Formula; Symmetry; Method; Remark; Result
EuPdIn4; Cmcm; r2SCAN meta-GGA; -; "Vzz(Eu) 8.33 ×10²¹ V/m²; Eu quadrupolar asymmetry parameter ηQ 0.13; magnitude of e²qQ/h at the Eu site 182 MHz; highest NQR transition frequency for Eu 54.4 MHz; Vzz(Pd) 1.76 ×10²¹ V/m²; Pd quadrupolar asymmetry parameter ηQ 0.21"
rhombohedral UBi3Rb3Se8; R-3m; r2SCAN+rVV10; -; calculated energy band gap 1.00 eV
triclinic TiKI3; P1; r2SCAN+U+rVV10; -; magnitude of the Ti spin magnetic moment with spin-orbit coupling 1.67 μB
orthorhombic Ru5NbTa6; Immm; r2SCAN meta-GGA; metallic, and in good metals electrons carry most of the heat; "B/G 2.77; speed of sound (longitudinal) 5.10 km/s; shear-wave speed cs 2.52 km/s; average sound velocity 2.83 km/s; characteristic Debye temperature Θ 334 K; lower limit of lattice thermal conductivity 0.89 W m⁻¹ K⁻¹"
cubic YbKCs2Br6; Fm-3m; r2SCAN+rVV10; -; "distance to the convex hull 21 meV per atom; cohesive energy Ec 3.36 eV per atom; ρ 4.11 g/cm³; formation energy E_f calculated with spin–orbit coupling (SOC) -2.010 eV per atom"
cubic WEuRaKO6; F-43m; r2SCAN meta-GGA; -; "m*_DOS (electrons) 3.0 mₑ; effective conduction band density of states (300 K) 1.3e+20 cm^-3; splitting between the lowest CB and the next like-spin CB 2.54 eV; spin splitting between the conduction band edges 2.28 eV; hole effective mass mh* 2.5 mₑ; hole DOS effective mass 3.2 mₑ"
monoclinic Zr3CS3; P21/m; r2SCAN meta-GGA; -; "elastic constant C44 60.4 GPa; elastic constant C55 49.8 GPa; elastic constant C66 76.8 GPa; elastic constant C15 -3.4 GPa; elastic constant C25 -0.5 GPa; elastic constant C35 -5.9 GPa"
K2Si4O9; P63/m; r2SCAN meta-GGA; -; electron band mass 0.47 mₑ
Y3Ni4Zn4; Immm; r2SCAN meta-GGA; -; "plasma energy ħω_p 3.50 eV; RMS Fermi velocity 4.00 ×10⁵ m/s; ρλ 17.0 ×10⁻¹⁶ Ω m²; min. plasma freq. 2.71 eV; plasma frequency along the direction where it is highest 4.59 eV; ρλ along the most favorable axis 10.5 ×10⁻¹⁶ Ω m²"
cubic YAgCs2I6; Fm-3m; r2SCAN+rVV10; -; electron band mass 0.43 mₑ
tetragonal CuSrTe2Se4; I-42m; r2SCAN+rVV10; -; "imaginary part of the dielectric constant due to interband transitions at 0.5 eV 47; imaginary part of the dielectric constant due to interband transitions at 0.75 eV 56; imaginary part of the dielectric constant due to interband transitions at 1 eV 26; imaginary part of the dielectric constant due to interband transitions at 1.25 eV 15; imaginary part of the dielectric constant due to interband transitions at 1.5 eV 9.5; imaginary part of the dielectric constant due to interband transitions at 2 eV 7.0"
hexagonal MoW2Te2Se4; P-6m2; r2SCAN+rVV10; -; "average QTAIM atomic volume of W 14.6 Å^3; average QTAIM atomic volume of Mo 15.4 Å^3; average QTAIM atomic volume of Te 28.2 Å^3; average QTAIM atomic volume of Se 26.2 Å^3"
monoclinic WVNaO6; Cm; HSE06 hybrid DFT; -; "calculated smallest direct gap 4.49 eV; calculated SOC-corrected band gap 4.48 eV; calculated direct band gap with SOC 4.50 eV"
rhombohedral RhCa3KO6; R-3c; r2SCAN meta-GGA; -; "average QTAIM atomic volume of K 16.1 Å^3; average QTAIM atomic volume of Ca 11.9 Å^3; average QTAIM atomic volume of Rh 10.0 Å^3; average QTAIM atomic volume of O 13.7 Å^3"
orthorhombic Zr2CaN3; Immm; r2SCAN meta-GGA; -; "intensity reflection coefficient at 450 nm 25 %; intensity reflection coefficient at 550 nm 21 %; intensity reflection coefficient at 633 nm 19 %; intensity reflection coefficient at 650 nm 20 %"
orthorhombic ZnRh6Fe5; Immm; r2SCAN meta-GGA; -; density of electronic states at εF 0.54 per eV per atom
trigonal Re2MnK3O9; P-3m1; r2SCAN+U; -; "real dielectric function ε1(633 nm) 4.6; imaginary permittivity ε″ at 633 nm 0.55"
trigonal Ag2RbCs3F9; P-3m1; r2SCAN meta-GGA; -; "average QTAIM atomic volume of Cs 34.4 Å^3; average QTAIM atomic volume of Rb 22.5 Å^3; average QTAIM atomic volume of Ag 13.5 Å^3; average QTAIM atomic volume of F 15.3 Å^3"
hexagonal GaMgPr; P-62m; r2SCAN meta-GGA; -; "intensity reflection coefficient at 450 nm 52 %; intensity reflection coefficient at 550 nm 61 %; intensity reflection coefficient at 633 nm 61 %; intensity reflection coefficient at 650 nm 61 %"
tetragonal Pd3ZrSr2As4; P-4m2; r2SCAN meta-GGA; -; "⟨q_Bader⟩(Sr) 1.43 e; ⟨q_Bader⟩(Zr) 1.58 e; ⟨q_Bader⟩(Pd) -0.53 e; ⟨q_Bader⟩(As) -0.71 e"
tetragonal Pt9CrZr2; P4/mmm; r2SCAN meta-GGA; -; "(ρλ)_max (worst transport axis) 22.7 ×10⁻¹⁶ Ω m²; spin polarization P of the electric current -1 %"
orthorhombic CrEr2S4; Pca21; r2SCAN shifted to the HSE06 gap; -; "n(0) 2.79; high-frequency dielectric constant 7.78; RI at 589 nm 2.71; long-wavelength birefringence 0.367; birefringence at 589 nm 1.484; direct absorption edge (α = 1 μm⁻¹) 1.49 eV"
rhombohedral Ni6Ca2SiB; R-3m; r2SCAN meta-GGA; -; "magnitude of e²qQ/h at the Ni site 6.53 MHz; highest NQR transition frequency for Ni 3.29 MHz; Vzz(Si) -5.45 ×10²¹ V/m²; Si quadrupolar asymmetry parameter ηQ 0.00; Vzz(B) 0.44 ×10²¹ V/m²; B quadrupolar asymmetry parameter ηQ 0.00"
TbOI; P4/nmm; r2SCAN+rVV10; -; heat of formation -3.08 eV per atom